crystal & space group & theory & result \\
\hline
TiFeNi$_{6}$ & P4/mmm & r2SCAN & product of resistivity and electron mean free path along the least favourable axis 17.6 ×10⁻¹⁶ Ω m²; current spin polarization 16 % \\
V$_{12}$GaSn$_{3}$ & Pmmm & r2SCAN & product of resistivity and electron mean free path along the least favourable axis 37.0 ×10⁻¹⁶ Ω m² \\
SrCoZn & Imma & r2SCAN & product of resistivity and electron mean free path along the least favourable axis 32.5 ×10⁻¹⁶ Ω m²; current spin polarization 51 % \\
Nb$_{2}$PdTe$_{5}$ & C2/m & r2SCAN+rVV10 & product of resistivity and electron mean free path along the least favourable axis 119 ×10⁻¹⁶ Ω m² \\
florenskyite (TiFeP) & - & r2SCAN & product of resistivity and electron mean free path along the least favourable axis 28.7 ×10⁻¹⁶ Ω m² \\
La2IrPt & P21/m & r2SCAN & product of resistivity and electron mean free path along the least favourable axis 19.6 ×10⁻¹⁶ Ω m² \\
Zn4Ga4Al3 & P-1 & r2SCAN & product of resistivity and electron mean free path along the least favourable axis 11.3 ×10⁻¹⁶ Ω m² \\
Na4TlCe3S8 & R-3m & r2SCAN & product of resistivity and electron mean free path along the least favourable axis 495 ×10⁻¹⁶ Ω m²; current spin polarization -16 % \\
MgRh$_{2}$Ga$_{5}$ & Immm & r2SCAN & product of resistivity and electron mean free path along the least favourable axis 19.5 ×10⁻¹⁶ Ω m² \\
Hf$_{4}$AlSnN$_{2}$ & P$\bar{6}$m2 & r2SCAN & product of resistivity and electron mean free path along the least favourable axis 26.4 ×10⁻¹⁶ Ω m² \\
Ti3TaPd2 & P4/mmm & r2SCAN & product of resistivity and electron mean free path along the least favourable axis 31.8 ×10⁻¹⁶ Ω m² \\
MgSn & Amm2 & r2SCAN & product of resistivity and electron mean free path along the least favourable axis 11.8 ×10⁻¹⁶ Ω m² \\